Calculated properties

vdW-DF3-opt1 predicts that tetragonal Zr2Rh2BiSb (space group P-4m2, No. 115) has a formation energy referenced to the F-43m phases of ZrRhSb and ZrRhBi of 2.088 meV atom⁻¹.